DFT results

An In atom (bonded to 6 O; 2.57 Å from the defect) at an O vacancy (charge +2; the missing O was bonded to 3 In and 1 Zn; nearest metals Zn at 1.7 Å, In at 2.6 Å, In at 2.7 Å, In at 2.8 Å and Zn at 3.2 Å) in amorphous In-Zn oxide (In:Zn = 1:3) was studied in r²SCAN (remark: not checked against measurements; a learned potential made the glass; includes a lasting rearrangement of the glass; without the cell's charged background, about 0.2 eV higher per unit of positive charge; with the core hole its sign may differ), where its initial-state In 1s binding-energy shift (relative to its element's mean in the defect-free film) equals 0.18 eV and its initial-state In 1s binding-energy shift (relative to the same atom without the defect) equals 0.29 eV.
Within r²SCAN, an In atom (bonded to 5 O; 3.09 Å from the defect) at interstitial H (charge +1; as a hydroxyl; nearest metals Zn at 2.4 Å, Zn at 2.6 Å, Zn at 2.6 Å, Zn at 2.6 Å and Zn at 2.7 Å) in amorphous In-Zn oxide (In:Zn = 1:2) (remark: not checked against measurements; a learned potential made the glass; the structure isn't a minimum in HSE06; without the cell's charged background, about 0.2 eV higher per unit of positive charge; with the core hole its sign may differ) is found to have an initial-state In 1s binding-energy shift (relative to its element's mean in the defect-free film) of 0.15 eV and an initial-state In 1s binding-energy shift (relative to the same atom without the defect) of -0.08 eV.
Within r²SCAN, an In atom (bonded to 5 O and 1 H; to 6 O without the defect; 1.98 Å from the defect) at an O vacancy holding one H (charge +1; as H on metal; the missing O was bonded to 1 In and 3 Ga; nearest metals Ga at 2.0 Å, In at 2.3 Å, Ga at 2.4 Å, Ga at 2.9 Å and In at 3.6 Å) in amorphous In-Ga oxide (In:Ga = 1:5) (remark: not checked against measurements; a learned potential made the glass; without the cell's charged background, about 0.2 eV higher per unit of positive charge; with the core hole its sign may differ) is found to have an initial-state In 1s binding-energy shift (relative to its element's mean in the defect-free film) of 0.25 eV and an initial-state In 1s binding-energy shift (relative to the same atom without the defect) of 0.04 eV.
Within r²SCAN, an In atom (with a share of the trapped electrons; neighbours O at 2.13, 2.16, 2.16 and 2.20 Å; nearest metal In at 2.84 Å; 1.89 Å from the defect) at an O vacancy holding one H (charge -1; as H on metal; the missing O was bonded to 3 In; nearest metals In at 1.6 Å, In at 1.9 Å, In at 2.1 Å, Zn at 3.0 Å and Zn at 3.3 Å) in amorphous InGaZnO4 of low density (4.75 g/cm³) (remark: not checked against measurements; a learned potential made the glass; it may ionize in a larger cell; metals trap two of the electrons, and in HSE06 such forms are almost never as stable as charge +1; without the cell's charged background, about 0.2 eV higher per unit of positive charge; with the core hole its sign may differ) is found to have an initial-state In 1s binding-energy shift (relative to its element's mean in the defect-free film) of -0.36 eV and an initial-state In 1s binding-energy shift (relative to the same atom without the defect) of 0.20 eV.
Within r²SCAN, an In atom (bonded to 6 O; 3.82 Å from the defect) at an O vacancy holding one H (charge +1; as H on metal; the missing O was bonded to 3 In; nearest metals In at 2.1 Å, In at 2.3 Å, In at 3.1 Å, In at 3.7 Å and In at 3.9 Å) in amorphous In2O3 (remark: not checked against measurements; a learned potential made the glass; includes a lasting rearrangement of the glass; without the cell's charged background, about 0.2 eV higher per unit of positive charge; with the core hole its sign may differ) is found to have an initial-state In 1s binding-energy shift (relative to its element's mean in the defect-free film) of 0.12 eV and an initial-state In 1s binding-energy shift (relative to the same atom without the defect) of 0.02 eV.
An In atom (bonded to 6 O; 2.78 Å from the defect) at an O vacancy holding one H (charge -1; as H on metal; the missing O was bonded to 3 In and 1 Ga; nearest metals Ga at 1.6 Å, In at 2.2 Å, In at 2.4 Å, In at 2.5 Å and Ga at 3.4 Å) in amorphous In-Ga-Zn oxide (In:Ga:Zn = 2:1:2) was studied in r²SCAN (remark: not checked against measurements; a learned potential made the glass; it may ionize in a larger cell; metals trap two of the electrons, and in HSE06 such forms are almost never as stable as charge +1; includes a lasting rearrangement of the glass; without the cell's charged background, about 0.2 eV higher per unit of positive charge; with the core hole its sign may differ), where its initial-state In 1s binding-energy shift (relative to its element's mean in the defect-free film) equals 0.09 eV and its initial-state In 1s binding-energy shift (relative to the same atom without the defect) equals 0.01 eV.
Within r²SCAN, an In atom (bonded to 6 O; 3.93 Å from the defect) at an O vacancy (charge +2; the missing O was bonded to 2 In and 1 Ga; nearest metals In at 2.1 Å, In at 2.2 Å, Ga at 2.2 Å, In at 3.2 Å and In at 3.9 Å) in a-In–Ga–Zn–O with cation ratio In:Ga:Zn = 4:1:1 (remark: not checked against measurements; a learned potential made the glass; without the cell's charged background, about 0.2 eV higher per unit of positive charge; with the core hole its sign may differ) is found to have an initial-state In 1s binding-energy shift (relative to its element's mean in the defect-free film) of 0.09 eV and an initial-state In 1s binding-energy shift (relative to the same atom without the defect) of 0.47 eV.
An In atom (bonded to 6 O; 3.67 Å from the defect) at interstitial H (charge -1; as H on metal; nearest metals In at 1.8 Å, Ga at 1.8 Å, In at 3.1 Å, Ga at 3.1 Å and In at 3.4 Å) in amorphous In-Ga-Zn oxide (In:Ga:Zn = 3:1:1) was studied in r²SCAN (remark: not checked against measurements; a learned potential made the glass; usually not the lowest form at this charge; without the cell's charged background, about 0.2 eV higher per unit of positive charge; with the core hole its sign may differ), where its initial-state In 1s binding-energy shift (relative to its element's mean in the defect-free film) equals -0.24 eV and its initial-state In 1s binding-energy shift (relative to the same atom without the defect) equals -0.08 eV.
An In atom (bonded to 4 O and 1 H; to 5 O without the defect; 2.17 Å from the defect) at an O vacancy holding two H (charge +2; as one H on metal and a hydroxyl; the missing O was bonded to 2 In and 1 Ga; nearest metals Ga at 1.8 Å, In at 2.2 Å, In at 2.4 Å, Ga at 3.4 Å and Zn at 3.5 Å) in a-In–Ga–Zn–O with cation ratio In:Ga:Zn = 3:1:2 was studied in r²SCAN (remark: not checked against measurements; a learned potential made the glass; without the cell's charged background, about 0.2 eV higher per unit of positive charge; with the core hole its sign may differ), where its initial-state In 1s binding-energy shift (relative to its element's mean in the defect-free film) equals 0.97 eV and its initial-state In 1s binding-energy shift (relative to the same atom without the defect) equals 0.60 eV.
Within r²SCAN, an In atom (bonded to 5 O; to 6 O without the defect; 3.79 Å from the defect) at an O vacancy (charge 0; the missing O was bonded to 2 In and 1 Ga; nearest metals In at 2.0 Å, In at 2.4 Å, Ga at 2.6 Å, Zn at 3.1 Å and In at 3.8 Å) in amorphous In-Ga-Zn oxide (In:Ga:Zn = 1:1:2) (remark: not checked against measurements; a learned potential made the glass; with the core hole its sign may differ) is found to have an initial-state In 1s binding-energy shift (relative to its element's mean in the defect-free film) of 0.60 eV and an initial-state In 1s binding-energy shift (relative to the same atom without the defect) of 0.29 eV.
An In atom (bonded to 4 O and 1 H; to 5 O without the defect; 1.82 Å from the defect) at interstitial H (charge -1; as H on metal; nearest metals Zn at 1.7 Å, In at 1.8 Å, Zn at 3.0 Å, In at 3.2 Å and In at 3.3 Å) in non-crystalline In-Zn oxide of metal composition In:Zn = 2:1 was studied in r²SCAN (remark: not checked against measurements; a learned potential made the glass; usually not the lowest form at this charge; without the cell's charged background, about 0.2 eV higher per unit of positive charge; with the core hole its sign may differ), where its initial-state In 1s binding-energy shift (relative to its element's mean in the defect-free film) equals 0.46 eV and its initial-state In 1s binding-energy shift (relative to the same atom without the defect) equals -0.02 eV.
An In atom (bonded to 6 O; 3.48 Å from the defect) at interstitial H (charge -1; as a hydroxyl; nearest metals Zn at 2.6 Å, In at 2.6 Å, In at 2.7 Å, Ga at 2.8 Å and Ga at 3.1 Å) in amorphous In-Ga-Zn oxide (In:Ga:Zn = 4:2:3) was studied in r²SCAN (remark: not checked against measurements; a learned potential made the glass; it may ionize in a larger cell; metals trap two of the electrons, and in HSE06 such forms are almost never as stable as charge +1; without the cell's charged background, about 0.2 eV higher per unit of positive charge; with the core hole its sign may differ), where its initial-state In 1s binding-energy shift (relative to its element's mean in the defect-free film) equals -0.10 eV and its initial-state In 1s binding-energy shift (relative to the same atom without the defect) equals -0.03 eV.
An In atom (bonded to 5 O; 3.07 Å from the defect) at interstitial H (charge -1; as H on metal; nearest metals Ga at 1.8 Å, In at 1.9 Å, Ga at 2.8 Å, In at 3.1 Å and In at 3.3 Å) in a-In–Ga–Zn–O with cation ratio In:Ga:Zn = 2:2:1 was studied in r²SCAN (remark: not checked against measurements; a learned potential made the glass; usually not the lowest form at this charge; without the cell's charged background, about 0.2 eV higher per unit of positive charge; with the core hole its sign may differ), where its initial-state In 1s binding-energy shift (relative to its element's mean in the defect-free film) equals -0.62 eV and its initial-state In 1s binding-energy shift (relative to the same atom without the defect) equals -0.08 eV.
Within r²SCAN, an In atom (bonded to 6 O; 3.91 Å from the defect) at an O vacancy (charge 0; the missing O was bonded to 2 In and 1 Zn; nearest metals In at 1.7 Å, In at 1.9 Å, Zn at 2.1 Å, In at 3.4 Å and In at 3.5 Å) in a-In–Ga–Zn–O with cation ratio In:Ga:Zn = 10:1:1 (remark: not checked against measurements; a learned potential made the glass; it may ionize in a larger cell; with the core hole its sign may differ) is found to have an initial-state In 1s binding-energy shift (relative to its element's mean in the defect-free film) of 0.29 eV and an initial-state In 1s binding-energy shift (relative to the same atom without the defect) of 0.11 eV.
An In atom (neighbours O at 2.11, 2.14, 2.14, 2.16 and 2.35 Å; nearest metal Ga at 2.97 Å; 2.27 Å from the defect) at an O vacancy (charge +2; the missing O was bonded to 1 In, 1 Ga and 1 Zn; nearest metals Zn at 1.7 Å, Ga at 2.0 Å, In at 2.3 Å, Ga at 2.6 Å and Ga at 2.8 Å) in a-In–Ga–Zn–O with cation ratio In:Ga:Zn = 1:3:2 was studied in r²SCAN (remark: not checked against measurements; a learned potential made the glass; without the cell's charged background, about 0.2 eV higher per unit of positive charge; with the core hole its sign may differ), where its initial-state In 1s binding-energy shift (relative to its element's mean in the defect-free film) equals 0.97 eV and its initial-state In 1s binding-energy shift (relative to the same atom without the defect) equals 0.88 eV.
Within r²SCAN, an In atom (bonded to 6 O; 3.82 Å from the defect) at an O vacancy holding one H (charge +1; as H on metal; the missing O was bonded to 3 In and 1 Ga; nearest metals In at 2.0 Å, Ga at 2.0 Å, In at 2.7 Å, In at 3.3 Å and Ga at 3.6 Å) in a-In–Ga–Zn–O with cation ratio In:Ga:Zn = 2:1:1 (remark: not checked against measurements; a learned potential made the glass; without the cell's charged background, about 0.2 eV higher per unit of positive charge; with the core hole its sign may differ) is found to have an initial-state In 1s binding-energy shift (relative to its element's mean in the defect-free film) of 0.12 eV and an initial-state In 1s binding-energy shift (relative to the same atom without the defect) of 0.02 eV.
Within r²SCAN, an In atom (neighbours O at 2.05, 2.05, 2.08 and 2.08 Å; nearest metal In at 3.38 Å; 2.23 Å from the defect) at an O vacancy (charge +2; the missing O was bonded to 3 In and 1 Ga; nearest metals In at 2.2 Å, Ga at 2.3 Å, In at 2.3 Å, In at 2.8 Å and Ga at 3.1 Å) in non-crystalline In-Ga oxide of metal composition In:Ga = 3:1 (remark: not checked against measurements; a learned potential made the glass; without the cell's charged background, about 0.2 eV higher per unit of positive charge; with the core hole its sign may differ) is found to have an initial-state In 1s binding-energy shift (relative to its element's mean in the defect-free film) of 0.48 eV and an initial-state In 1s binding-energy shift (relative to the same atom without the defect) of 0.78 eV.
Within r²SCAN, an In atom (bonded to 6 O; 3.92 Å from the defect) at interstitial H (charge -1; as H on metal; nearest metals In at 1.9 Å, In at 2.3 Å, Zn at 2.6 Å, Zn at 2.9 Å and In at 3.2 Å) in non-crystalline In-Zn oxide of metal composition In:Zn = 5:1 (remark: not checked against measurements; a learned potential made the glass; usually not the lowest form at this charge; without the cell's charged background, about 0.2 eV higher per unit of positive charge; with the core hole its sign may differ) is found to have an initial-state In 1s binding-energy shift (relative to its element's mean in the defect-free film) of 0.29 eV and an initial-state In 1s binding-energy shift (relative to the same atom without the defect) of -0.09 eV.
An In atom (bonded to 5 O; 2.09 Å from the defect) at an O vacancy (charge +2; the missing O was bonded to 4 In; nearest metals In at 2.1 Å, In at 2.4 Å, In at 2.5 Å, In at 2.6 Å and Zn at 3.7 Å) in a-In–Ga–Zn–O with cation ratio In:Ga:Zn = 5:1:3 was studied in r²SCAN (remark: not checked against measurements; a learned potential made the glass; without the cell's charged background, about 0.2 eV higher per unit of positive charge; with the core hole its sign may differ), where its initial-state In 1s binding-energy shift (relative to its element's mean in the defect-free film) equals 0.25 eV and its initial-state In 1s binding-energy shift (relative to the same atom without the defect) equals 0.10 eV.
Within r²SCAN, an In atom (bonded to 6 O; 2.88 Å from the defect) at interstitial H (charge +1; as a hydroxyl; nearest metals Zn at 2.3 Å, Zn at 2.5 Å, In at 2.6 Å, Zn at 2.9 Å and In at 2.9 Å) in amorphous In-Zn oxide (In:Zn = 1:1) (remark: not checked against measurements; a learned potential made the glass; without the cell's charged background, about 0.2 eV higher per unit of positive charge; with the core hole its sign may differ) is found to have an initial-state In 1s binding-energy shift (relative to its element's mean in the defect-free film) of 0.24 eV and an initial-state In 1s binding-energy shift (relative to the same atom without the defect) of 0.13 eV.
Within r²SCAN, an In atom (bonded to 5 O; 3.72 Å from the defect) at interstitial H (charge -1; as H on metal; nearest metals Ga at 1.7 Å, In at 2.0 Å, Ga at 2.7 Å, In at 3.3 Å and In at 3.3 Å) in non-crystalline In-Ga oxide of metal composition In:Ga = 1:1 (remark: not checked against measurements; a learned potential made the glass; usually not the lowest form at this charge; without the cell's charged background, about 0.2 eV higher per unit of positive charge; with the core hole its sign may differ) is found to have an initial-state In 1s binding-energy shift (relative to its element's mean in the defect-free film) of -0.46 eV and an initial-state In 1s binding-energy shift (relative to the same atom without the defect) of -0.13 eV.